r2SCAN predicts that Mn at the Σ13 symmetric tilt grain boundary of fcc Cu with boundary plane (320) and tilt axis [001] (substituting on the most open Cu site, one solute atom per 0.69 nm²) (remark: this method missed its lab check) has an E_seg relative to a substitutional site in bulk Cu (negative if bound) of -0.43 eV.